First-principles data

At the rev-vdW-DF2 level, the reaction CH3CHC* → CH2CHC* + H* on Si-terminated tetragonal MoSi2(112) shows a C-H distance in the transition state (breaking bond) of 1.51 Å, a magnitude of the transition state's imaginary frequency (rigid slab) of 954 cm-1, a net Bader charge on the adsorbate in the transition state of -1.79 e and a zero-point correction to the forward barrier of -0.16 eV.